Simulation summary

Calculations on the sodium ruthenium platinum antimonide Na₄RuPtSb₄ [C2/m] (uniaxially strained by +2.25% along [010]) with MACE-MPA-0 (machine-learned potential) yield a cell volume per atom of 26.1 Å^3/atom.
With MACE-MPA-0 (machine-learned potential), we obtain for a two-dimensional (2D) nanosheet of BiAgPCl (in-plane strain: -1%, biaxial) an energy relative to the unstrained structure of 0.702 meV/atom and an average in-plane stress σ2D (+ tensile, − compressive) of -0.341 N/m.